Q: What does OFR2 give for GaInB2As3Sb (Cm) (remark: doubtful: it includes the strain energy of another functional's geometry)?
A: The enthalpy of mixing ΔH_mix from the Cm end members In2B2As3Sb and Ga2B2As3Sb is -6.066 meV atom⁻¹.